First-principles data

When barium tetrathiophosphate (Ba3P2S8) (R-3m) is calculated with r2SCAN+rVV10, the m*_DOS (electrons) is 0.43 m_0, the effective density of states in the conduction band at 300 K is 7.2e+18 cm^-3, the spacing of the two lowest CBs is 0.20 eV, the valence-band hole effective mass is 1.7 m_0, the m_h* (DOS) is 4.0 m_0 and the effective density of states at the valence band edge at 300 K is 2e+20 cm^-3.

We ran r2SCAN+U on Ba2NiF6 (I4/mmm) and found that its m*_DOS (electrons) is 7.5 m_0, its effective density of states in the conduction band at 300 K is 5.2e+20 cm^-3, its gap to the next-higher conduction band in the same spin channel is 0.38 eV, its valence-band hole effective mass is 14 m_0, its m_h* (DOS) is 12 m_0 and its effective density of states at the valence band edge at 300 K is 1e+21 cm^-3.

We ran r2SCAN+rVV10 on Cs2Li2BaBr6 (C2/m) and found that its m*_DOS (electrons) is 0.42 m_0, its effective density of states in the conduction band at 300 K is 6.8e+18 cm^-3, its spacing of the two lowest CBs is 0.67 eV, its valence-band hole effective mass is 3.1 m_0, its m_h* (DOS) is 6.0 m_0 and its effective density of states at the valence band edge at 300 K is 3.7e+20 cm^-3.

We ran r2SCAN+U on Ba2Ni3F10 (C2/m) and found that its m*_DOS (electrons) is 9.5 m_0, its effective density of states in the conduction band at 300 K is 7.4e+20 cm^-3, its gap to the next-higher conduction band in the same spin channel is 0.00 eV, its valence-band hole effective mass is 7.1 m_0, its m_h* (DOS) is 7.3 m_0 and its effective density of states at the valence band edge at 300 K is 4.9e+20 cm^-3.

We ran r2SCAN+rVV10 on cuprous mercuric iodide (Cu2HgI4) (P-42m) and found that its m*_DOS (electrons) is 0.26 m_0, its effective density of states in the conduction band at 300 K is 3.4e+18 cm^-3, its spacing of the two lowest CBs is 2.20 eV, its valence-band hole effective mass is 1.1 m_0, its m_h* (DOS) is 1.9 m_0 and its effective density of states at the valence band edge at 300 K is 6.5e+19 cm^-3.

When Li5AsS4Br2 (Amm2) is calculated with DFT (r2SCAN), the m*_DOS (electrons) is 1.7 m_0, the effective density of states in the conduction band at 300 K is 5.3e+19 cm^-3, the spacing of the two lowest CBs is 1.86 eV, the valence-band hole effective mass is 1.9 m_0, the m_h* (DOS) is 2.9 m_0 and the effective density of states at the valence band edge at 300 K is 1.2e+20 cm^-3.

We ran DFT (r2SCAN) on Ca3VN3 (Cmcm) and found that its m*_DOS (electrons) is 1.7 m_0, its effective density of states in the conduction band at 300 K is 5.6e+19 cm^-3, its spacing of the two lowest CBs is 0.11 eV, its valence-band hole effective mass is 1.4 m_0, its m_h* (DOS) is 10 m_0 and its effective density of states at the valence band edge at 300 K is 8.1e+20 cm^-3.

We ran r2SCAN+rVV10 on Rb2Te3 (Immm) and found that its m*_DOS (electrons) is 0.75 m_0, its effective density of states in the conduction band at 300 K is 1.6e+19 cm^-3, its spacing of the two lowest CBs is 0.78 eV, its valence-band hole effective mass is 1.3 m_0, its m_h* (DOS) is 3.2 m_0 and its effective density of states at the valence band edge at 300 K is 1.4e+20 cm^-3.